When a 2D sheet of TaVMoO8 is calculated with r2SCAN (remark: doubtful), the mean V NN distance is 1.563 Å.

We ran PBEsol on TaVP2O10 (Cm) and found that its mean V NN distance is 1.564 Å and its mean Ta NN distance is 1.725 Å.